DFT results

crystal  case  theory  remark  quadrupole coupling C_Q of ⁷¹Ga [MHz]  field-gradient asymmetry η
InGaZnO$_{4}$ with an amorphous structure  Ga atom (with a share of the trapped electrons; neighbours O at 1.85, 1.86 and 1.93 Å; nearest metal Zn at 2.50 Å; 2.21 Å from the defect) at interstitial H (charge -1; as a hydroxyl; nearest metals Ga at 2.2 Å, Zn at 2.3 Å, Ga at 2.7 Å, Ga at 2.7 Å and In at 3.0 Å)  r²SCAN  such values missed their lab check; a learned potential made the glass; metals trap two of the electrons, and in HSE06 such forms are almost never as stable as charge +1  6.8  0.51